First-principles data

compound, space group, case, theory, remark, surface energy [J/m²], expt.
In2AlP3, Cc, "(010) surface, 3.5 Å thick film", DFT-PBEsol, -, 0.56, -
B2 NiMn, Pm-3m, "(110) surface, 8.1 Å film", DFT-PBEsol, -, 2.00, -
MoSi2-type Hf2Cu, -, "(001) surface, 22.0 Å thick film", DFT-r2SCAN, doubtful: it includes the strain energy of another functional's geometry, 2.77, -
HfSnSe4, I41/a, "(001) surface, 3.4 Å film", DFT-PBE, -, 0.34, -
ordered Ga0.5Al0.5Sb, P3m1, "(11-20) surface, 6.6 Å thick film", SevenNet-l3i5 (machine-learned potential), -, 0.39, -
CaHF, F-43m, "(110) surface, 7.7 Å film", SevenNet-l3i5 (machine-learned potential), -, 0.48, -
B3N2As, C2/m, "(100) surface, 10.8 Å thick film", DFT (LDA), doubtful: it includes the strain energy of another functional's geometry, 0.43, -
4H hexagonal Ag, -, "(0001) surface, 4.7 Å thick film", DFT-PBE, -, 0.74, Ag (Fm-3m): mean surface energy = 1.14 J/m²
Pb3S2Se, C2/m, "(100) surface, 12.9 Å thick film", DFT-PBE, -, 0.26, -
CoV2Se4, C2/m, "(010) surface, 5.0 Å thick film", DFT-PBEsol, -, 0.69, -
YSc2N3, I4/mmm, "(110) surface, 9.3 Å thick film", PET-OMAD-S+D3(BJ) (machine-learned potential), -, 1.71, -
Hf2Ti2NbN5, Imm2, "(010) surface, 6.6 Å thick film", DFT-r2SCAN, doubtful: it includes the strain energy of another functional's geometry, 1.51, -
ordered ZnS0.5Se0.5, P3m1, "(11-20) surface, 7.9 Å thick film", PET-OMAD-S (machine-learned potential), -, 0.37, -
CaPd2Si2, I4/mmm, "(100) surface, 6.2 Å film", DFT-PBEsol, -, 1.35, -
gamma-TiCu, P4/nmm, "(101) surface, 13.8 Å film", DFT-r2SCAN, -, 2.39, -
Ga3PAsSb, P3m1, "(11-20) surface, 4.1 Å film", PBE+D3(BJ), doubtful: it includes the strain energy of another functional's geometry, 0.65, -